DFT results

| Crystal | Space group | Theory | Result |
|---|---|---|---|
| vaterite-type YBO3 | C2/c | HSE06 | computed lowest direct bandgap 7.20 eV |
| trigonal Bi4B18SeS17 | P-3m1 | r2SCAN+rVV10 | net magnetization 0.00 μB per atom |
| Mg2VO3 | I4/mmm | r2SCAN+U | net magnetization 0.00 μB per atom |
| tetragonal Mn4Zn4Ga | I4/mmm | r2SCAN | shear elastic modulus 53 GPa; tensile modulus 133 GPa |
| orthorhombic BeSi2Sb2 | Pmma | r2SCAN+rVV10 | net magnetization 0.00 μB per atom |
| WRe2Fe8Be4Si | P4/mmm | r2SCAN | shear elastic modulus 84 GPa; tensile modulus 215 GPa |
| monoclinic Bi2PdHfSe6 | C2/m | r2SCAN+rVV10 | density 7.19 g/cc; energy above the lowest-energy combination of other phases 88 meV per atom; E_coh 3.91 eV/atom |
| hexagonal NaTi2Se3 | P6_3/mmc | r2SCAN | largest atom-resolved magnetic moment 1.02 μB; net magnetization 0.00 T; absolute value of the spin polarization at E_F 0.00 %; magnetic energy difference ΔE = E_other − E_FM (lowest-energy other order) -7 meV per magnetic atom |